First-principles data

Crystal  Symmetry  Method  Result
monoclinic lanthanum iron chromium oxide (La$_2$FeCrO$_6$)  P2$_1$/c  r2SCAN+U  density 6.66 g/cm³; formation energy ΔE$_{cp}$ relative to the most competing phases 4 meV/atom
trigonal palladium scandium aluminum telluride (PdScAlTe$_5$)  P3m1  r2SCAN+rVV10  volume per atom 28.4 Å^3/atom